Calculated properties

crystal, system, functional, remark, X-ray absorption onset E_onset at the O K edge (0.25 Mb criterion) [eV], "E_centroid (O K-edge XAS, 528–548 eV) [eV]", O K-edge XAS peak position (1st of 4 peaks) [eV], absorption peak position E_peak at the O K edge (peak 2 of 4) [eV], hν at O K-edge XAS peak 3 of 4 [eV], O K-edge NEXAFS peak position (4th of 4) [eV]
InGaZnO4 in the amorphous phase, "O atom (neighbours Ga at 1.84 Å (which has 4 O), In at 2.10 Å (6 O), In at 2.20 Å (5 O)), defect-free, quenched sample 5, 1 eV broadening, energy scale calibrated to ZnO's measured peak", LAK with a full core hole on r2SCAN geometries, such values missed their lab check; a learned potential made the glass, 531.93, 538.40, 533.7, 535.8, 537.9, 543.3